DFT results

Formula; Space group; System; Theory; Remark; Result
Si–H bond-breaking reaction of the model silicon cluster Si(SiH3)2F-H with OH⁻ in water; -; 3 additional explicit water molecules, 1 M etchant, associative mechanism; ωB97M-V/SMD//B3LYP-D4; this method missed its lab check; "gas-phase electronic energy component of the Gibbs free energy of activation at 25 °C 42.5 kJ/mol; implicit solvation term in ΔG‡ (25 °C) 20.8 kJ/mol; contribution of the zero-point energy change to the free energy of activation at 25 °C -14.2 kJ/mol; thermal enthalpy contribution to ΔG‡ at 25 °C -3.7 kJ/mol; −TΔS‡ at 25 °C 7.2 kJ/mol"
a-In-Ga-Zn-O (In:Ga:Zn = 2:1:1) containing an O_i defect; -; site forming a peroxide in charge state 0, one O bonded to Ga (2.05 Å) and two In (2.49 and 2.60 Å), the other to two In (2.15 and 2.21 Å); DFT (r2SCAN); "a learned potential made the glass; not checked against measurements, and a related check on crystals missed; the RPA puts such levels lower in energy; one site in one model; includes a lasting rearrangement of the glass"; (0/2-) CTL below the CBM 0.65 eV
gaseous Si2HCl5⁻; -; doublet, anion of: pentachlorodisilane; ωB97X-D3(BJ); -; "Hirshfeld spin population of the SiH fragment 0.35; Hirshfeld spin on the Si not bound to H 0.33"
a free-standing (011) film of 8 cation layers cut from monoclinic (P21/c) HfO2; -; bare; one-shot HSE06 on r2SCAN+rVV10 orbitals and geometries; "this method missed its lab check; the k-mesh can miss a band edge"; IE from the bulk valence band edge (two-face mean) 7.10 eV
initially bare amorphous InGaZnO4, after replacing 0.9 O per nm² by 2 F each; -; 1.16 nm² cell; rev-vdW-DF2//r2SCAN+rVV10; one patch of a glass that a learned potential made; modification-induced vacuum level shift, measured against the potential deep inside the slab -0.34 eV
VSi2; P6222; fluorine-for-silicon substitution; DFT (r2SCAN); not checked against measurements; "E_f − E_f,min for F sites, V-rich limit bounded by zero native defect formation energy 0.00 eV; E_f − E_f,min for F sites, Si-rich limit bounded by zero native defect formation energy 2.84 eV; relative formation energy of F (most stable site = 0) at chemical potentials midway between the two limits 0.21 eV"
diamond-cubic Ge; -; substitutional iodine, at the chemical-potential limit giving the lowest formation energy, Δμ(I) = -1.06 eV, Δμ(Ge) = 0 eV (elemental references); r2SCAN with HSE06 band edges; "an unsure finite-size correction; not converged with the cell's size; not checked against measurements"; "defect formation energy at the valence band maximum (q = -1) 5.79 eV; defect formation energy at the valence band maximum (q = -2) 6.54 eV"
the gas-phase dissociative electron attachment e⁻ + Si(vinyl)2 → Si(vinyl)⁻ + C2H3; -; -; B2GP-PLYP-D3(BJ)//ωB97X-D3(BJ); not checked against measurements; Eth (thermochemical, 0 K) 2.62 eV
CHCCHCCHCO(ads) on Ru(0001); -; -; optB88-vdW//rev-vdW-DF2; the same calculation in rev-vdW-DF2 missed its lab check; formation energy w.r.t. CH4(g) + H2O(g) + H2(g) 5.57 eV
the aqueous cleavage of the Si-Cl bond of Si(SiH3)3-Cl (a cluster model of silicon after a halogen's etch) by HF2⁻; -; 3 further explicit waters, etchant at 1 mol/L, direct path with no adduct; ωB97M-V/C-PCM//B3LYP-D4; "this method missed its lab check; no saddle was found, so a constrained structure stands in for it"; Gibbs energy of activation Δ‡G at 25 °C referenced to the separated reactants (Si–F bond making, Si–Cl bond breaking) 63.2 kJ/mol
oxygen vacancy near the a-HfO2/a-SiO2 interface; -; at a depth of 5.5 Å in amorphous HfO2 from interface 1, 3-fold coordinated by Hf; DFT (r2SCAN); "one site in one model; a lower structure may be missing; the same calculation in HSE06 missed its lab check"; defect level (+2/+1) above EV of a-HfO2 2.92 eV
the aqueous cleavage of the Si-O bond of Si(OH)2-O in the ring Si(OH)2O(SiH2O)4 (a cluster model of SiO2) by HF with H3O⁺; -; 3 further explicit waters, etchant at 1 mol/L, its parts already together, associative path; LC-ωPBE-D3(BJ)/SMD//B3LYP-D4; this method missed its lab check; "G_rel of the 3rd intermediate (adduct, T = 25 °C, zero at isolated reactants) 36.2 kJ/mol; G(TS4) − G(separated reactants) for Si-O cleavage at 25 °C 52.6 kJ/mol; Gibbs free energy change from the separated reactants to the product complex at 25 °C 13.8 kJ/mol"
adsorbate-free Rh(111); -; "C atom (in C4H4S; bonded to H, C and S, and to Rh of the surface) of reacted thiophene (rearranged), adsorbed at an areal density of 1.01/nm²"; r2SCAN ΔSCF on r2SCAN+rVV10 geometries; "its lab check passed, but had no case like this; other products may be lower"; binding energy of the C 1s photoemission line (zero at the Fermi level, calibrated using one measured line) 284.09 eV
(101) surface of α-cristobalite SiO2 with a single-silanol density of 4.9 nm⁻²; -; B atom (bonded to 3 Br, and to O of the surface) of intact adsorbed BBr3, adsorbed at an areal density of 0.61/nm²; HSE06 ΔSCF on r2SCAN+rVV10 geometries; not checked against measurements; shift in B 1s core ionisation energy relative to boron attached to 3 Br in BBr3 gas -0.91 eV
Cu; Fm-3m; Cl-H pair (Cl on Cu's site and interstitial H), 108-site supercell, 2.46 Å apart, sharing no host neighbours, H beside 5 Cu; DFT (r2SCAN); not checked against measurements; pair binding energy (positive when binding is favorable) 0.099 eV
β-MoGe2; -; at the r2SCAN equilibrium geometry; LAK + Boltzmann transport with a constant mean free path; not checked against measurements; "Δρ⊥/ρ0 (orbital, averaged over three axes, Bλ = 100 T·nm) 0.54 %; Δρ⊥/ρ0 (orbital, averaged over three axes, Bλ = 1000 T·nm) 34 %; longitudinal orbital magnetoresistance Δρ/ρ at Bℓ = 100 T nm, averaged over three axes 0.010 %; longitudinal orbital magnetoresistance Δρ/ρ at Bℓ = 1000 T nm, averaged over three axes 0.25 %"
single gas-phase pair of neutral Na and Mg atoms; -; lowest-lying state found, measured from the free-atom dissociation limit; scalar-relativistic CCSD(T); not checked against measurements; "potential energy of interaction with the atoms 0.8 Å apart 94.50 eV; potential energy of interaction with the atoms 0.9 Å apart 57.62 eV; potential energy of interaction with the atoms 1 Å apart 36.24 eV; potential energy of interaction with the atoms 1.1 Å apart 23.73 eV; potential energy of interaction with the atoms 1.2 Å apart 16.27 eV; potential energy of interaction with the atoms 1.3 Å apart 11.69 eV"
amorphous TiO2 with 4.1 OH per nm²; -; reaction O-H* + Mo(MeCp)(CO)2(NO) → O-Mo(CO)2(NO)* + MeCpH (Mo(MeCp)(CO)2(NO) = dicarbonyl(methylcyclopentadienyl)(nitrosyl)molybdenum), 1.46 nm² cell, gas at 10 Pa; transition-state theory on optB88-vdW//r2SCAN+rVV10; "not checked against measurements; one patch of a glass that a learned potential made"; "activation energy from the local Arrhenius slope for gaseous product desorption at 250 °C 1.10 eV; log10 of the desorption rate constant of the gaseous product in s⁻¹ at 250 °C 6.7"
reactant complex of the gas-phase reaction Zr(N(CH3)2)4 + Si(OH)(NH2)3 → Zr(OSi(NH2)3)(N(CH3)2)3 + HN(CH3)2; -; "singlet; second reactant: a molecular model of a silanol on nitride; surface modeled: silicon nitride"; ωB97X-D3(BJ); -; "ΔS(298 K, 1 bar) relative to separated reactants -212.0 J/(mol K); Zr–N distance for the extra bond between the two reactants 2.53 Å; Mayer bond order of the extra zirconium–nitrogen bond connecting the two reactant fragments 0.32; Hirshfeld group charge Q of the atoms originating from the first reactant -0.07 e"
gaseous AlH(NEtMe2); -; name: (ethyldimethylamine)hydridoaluminium; r2SCAN-D4//ωB97X-D3(BJ); not checked against measurements; "vertical ionization energy 6.26 eV; adiabatic ionization energy 5.87 eV"
SiI2 adsorbed on Co/Si-terminated CoSi(100); -; -; RPBE//rev-vdW-DF2; "the same calculation in rev-vdW-DF2 missed its lab check; some starts fell apart, so it may be short-lived"; "adsorption energy ΔE_ads (exothermic negative) -2.39 eV; formation energy w.r.t. HI(g) + SiH4(g) + H2(g) -2.42 eV"
HF-induced splitting of SiF3-OSi(OH)3 (SiO2 model cluster) at its Si–O bond with H3O⁺ as co-reactant under aqueous conditions; -; with 3 extra water molecules treated explicitly, 1 mol L⁻¹ preassembled etchant, via an associative pathway; ωB97M-V/C-PCM//B3LYP-D4; this method missed its lab check; "G_rel of the 3rd intermediate (adduct, T = 25 °C, zero at isolated reactants) 35.9 kJ/mol; G(TS4) − G(separated reactants) for Si-O cleavage at 25 °C 57.9 kJ/mol; Gibbs free energy change from the separated reactants to the product complex at 25 °C 51.5 kJ/mol"
gas-phase dissociative ionization e⁻ + Me2O → CH2OMe⁺ + H + 2 e⁻; -; parent molecule: dimethyl ether; r2SCAN-D4//ωB97X-D3(BJ); -; Eth (thermochemical, 0 K) 11.03 eV
Si(100)-(2×1) with every dimer capped by one OH and one H, the OH groups aligned on one side of the row; -; "C atom (in C4F5; bonded to 2 F and C; 1.9 Å above the adsorbate-free surface's top heavy atom) of reacted hexafluorobutadiene (split into C4F5 (on Si) and F (on Si)), adsorbed at an areal density of 0.85/nm²"; HSE06 ΔSCF on r2SCAN+rVV10 geometries; "its lab check passed, but had no case like this; other products may be lower; less sure, as electrons probably drifted into a level that the hole pulls down"; C 1s binding energy (referenced to the vacuum level of the adsorbate-free surface, calibrated to one measured line) 293.97 eV
Ga vacancy near the interface of Al2O3 on GaN(0001); -; in GaN, 4.2 Å from interface 2 (GaN (000-1), N face, against Al2O3), 4 N neighbours; hybrid DFT (HSE06); "one site in one model; this method missed its lab check"; "defect transition level (0/-1) above EV of GaN 1.43 eV; EC − Et (0/-1, GaN) 1.78 eV; defect level (0/-1) above EV of a-Al2O3 2.91 eV; depth of the (0/-1) defect level below the conduction band edge of amorphous Al2O3 2.53 eV; defect transition level (-1/-2) above EV of GaN 1.80 eV; EC − Et (-1/-2, GaN) 1.41 eV"
the C49 ZrSi2(001) / 7 atomic planes of N-terminated rock-salt TiN(111) / C49 ZrSi2(001) junction; -; listed from the bottom up, matched at 4:15:4 surface cells, strained by up to 3.8%, each crystal's close-packed rows turned from the last one's by 5° then 5°; RPBE; "the same calculation in r2SCAN missed its lab check; an idealized interface; a lower structure may exist"; work of adhesion of the top ZrSi2 on TiN 2.15 J/m^2
gas-phase bond fission of ZnCl(O2CH) yielding Zn(O2CH) + Cl; -; -; CCSD(T)//ωB97X-D3(BJ); not checked against measurements; BDE at 0 K 4.48 eV
Al(CH3)3 adsorbed on the bare GaSb(110) surface; -; intact molecule, surface coverage 0.63 nm^-2; r2SCAN+rVV10; -; "shortest bond from adsorbate Al to surface Sb 2.75 Å; shortest bond from adsorbate C to surface Ga 2.09 Å; largest-magnitude change in Al-C bond length on adsorption (signed) 0.334 Å"
NH3-facilitated water attack on cluster-modeled SiGe (Si(GeH3)(OH)2-GeH3) with Si-Ge bond rupture in an aqueous medium; -; with 3 extra explicit water molecules and 1 M etchant, via an associative route other than the lowest route identified; PBE0-D3(BJ)/SMD//B3LYP-D4; "this method missed its lab check; ωB97M-V's barriers for Ge and SiGe are far above those from measured etch rates"; activation free energy at 25 °C (largest rise from the reactants or any earlier minimum) 56.5 kJ/mol
Ni2In3; P-3m1; -; hybrid DFT (HSE06); not checked against measurements; "G/A (ballistic) across (0001) 0.471 ×10¹⁵ S/m²; G/A (ballistic) across (10-10) 0.588 ×10¹⁵ S/m²; G/A (ballistic) across (11-20) 0.572 ×10¹⁵ S/m²; G/A (ballistic) across (10-11) 0.563 ×10¹⁵ S/m²; direction-averaged specific Sharvin conductance 0.552 ×10¹⁵ S/m²"
tetragonal-phase WSi2(110) / TiN(111) (N-terminated) coincidence interface containing interstitial C; -; Γ = 1/0.71 atoms/nm², 4:9 interface supercell, twisted by 0.2°, TiN lattice strained 1.2% and 0.4%; DFT (r2SCAN); "not checked against measurements; an idealized interface, with no sites tried inside the TiN"; interstitial-solute segregation energy to the WSi2 fracture surface from bulk WSi2 (negative for favorable segregation) -4.38 eV
single gas-phase pair of neutral Ge and Tc atoms; -; head-on approach along the lowest potential curve found, at the stated c.m. energy; scalar-relativistic ωB97M-V; not checked against measurements; "r_min at 1000 eV 0.618 Å; r_min at 3000 eV 0.445 Å"